First-principles data

FePt₂Ni₂(112̄0) (R3m), film thickness 8.0 Å; PBEsol; magnetic moment: 1.02 Bohr magnetons per atom
Fe₄Ni₅(100) (I4/mmm), film thickness 7.5 Å; PBEsol; magnetic moment: 1.57 Bohr magnetons per atom
MnFe5Ni4 (P4mm), (110) surface, 5.2 Å film; PBEsol; magnetic moment: 2.02 Bohr magnetons per atom
CoBr2 (P-3m1), sheet, 1 layer; r²SCAN; magnetic moment: 1.00 Bohr magnetons per atom
GdCu₂Ge₂(100) (I4/mmm), film thickness 6.0 Å; r2SCAN+SOC; magnetic moment: 1.51 Bohr magnetons per atom
Cs₂TlRuF₆ (Fm3̄m); HSE06; magnetic moment: 0.10 Bohr magnetons per atom
FeF2 (Pbcn); BEEF-vdW (remark: not the ground state); magnetic moment: 1.33 Bohr magnetons per atom [measured: FeF2 (amorphous): saturation moment per atom = 1.3 μB (film, approximate; saturated at high field, below 21 K, magnetization)]
Ca2CuF8 (C2/m), (100) surface, 4.4 Å film; HSE06; magnetic moment: 0.09 Bohr magnetons per atom
CrPd₃Cu₃, slab model of the (0001) surface, thickness t ≈ 11 Å (ordered-cell indices), Ti substitution at the outermost Cr sites; PBEsol; magnetic moment: 0.30 Bohr magnetons per atom
Co₆Fe₃AlIn₂ (Immm); PBEsol; magnetic moment: 1.26 Bohr magnetons per atom
Zn₂Al₂InMnS₈ (C2/m); PBEsol; magnetic moment: 0.28 Bohr magnetons per atom
Ba₃Ga₂, slab model of the (110) surface, about 12 Å thick, with europium in place of the outermost barium; r²SCAN; magnetic moment: 0.81 Bohr magnetons per atom
Fe₆SiSnGe (P6̄); TASK; magnetic moment: 1.53 Bohr magnetons per atom
MnFe₃(100) (I4/mmm), film thickness 3.4 Å; HSE06; magnetic moment: 3.28 Bohr magnetons per atom
Cr₃C₂(0001) (R3̄c), film thickness 4.5 Å; r²SCAN (remark: doubtful); magnetic moment: 0.62 Bohr magnetons per atom
Pd₅Ni₇(100) (C2/m), film thickness 17.5 Å; r²SCAN; magnetic moment: 0.64 Bohr magnetons per atom
BaIrSbO6 (P312); HISS; magnetic moment: 0.22 Bohr magnetons per atom
Cs₂TlVF₆, slab model of the (110) surface, about 13 Å thick, with bromine in place of the outermost fluorine; r²SCAN; magnetic moment: 0.20 Bohr magnetons per atom
NiNbO₄(001) (C2/m), film thickness 12.2 Å; optPBE-vdW; magnetic moment: 0.10 Bohr magnetons per atom
CrPd₄, slab model of the (001) surface, about 8 Å thick, with molybdenum in place of the outermost chromium; r²SCAN (remark: doubtful); magnetic moment: 0.32 Bohr magnetons per atom
FeCo₃Ge(110) (Cmcm), film thickness 7.6 Å; PBEsol; magnetic moment: 1.33 Bohr magnetons per atom
TaWO₄, slab model of the (100) surface, t_film ≈ 8 Å, surface ∥ parent {001}_tet, Ru replacing the outermost Ta; PBEsol; magnetic moment: 0.00 Bohr magnetons per atom
MoRu₂Co(112̄0) (P6̄m2), film thickness 5.4 Å; r2SCAN+rVV10; magnetic moment: 0.94 Bohr magnetons per atom
Fe5AlSi4 (P4/mmm), (101) surface, 8.1 Å film; r²SCAN (remark: doubtful: this method may have relaxed the cell to another structure than the given one); magnetic moment: 0.51 Bohr magnetons per atom
Cr₅Ir(110) (P4/mmm), film thickness 4.0 Å; PBEsol (remark: doubtful); magnetic moment: 0.25 Bohr magnetons per atom
Ba₂CoB₂O₆(100) (C2/m), film thickness 12.5 Å; r²SCAN (remark: not the ground state); magnetic moment: 0.27 Bohr magnetons per atom
K2UF6 (P-62m); r²SCAN; magnetic moment: 0.22 Bohr magnetons per atom
IrNi3 (P4/mmm), (110) surface, 5.5 Å film; r²SCAN; magnetic moment: 0.81 Bohr magnetons per atom
V₆GaNi (Pm3̄); PBEsol; magnetic moment: 0.16 Bohr magnetons per atom
MnAu₃(100) (I4/mmm), film thickness 6.0 Å; r²SCAN; magnetic moment: 1.16 Bohr magnetons per atom
CoPtCuAl₅(110) (P4mm), film thickness 4.0 Å; PBEsol; magnetic moment: 0.00 Bohr magnetons per atom
Ru2IrCo2 (Cm); r²SCAN; magnetic moment: 0.88 Bohr magnetons per atom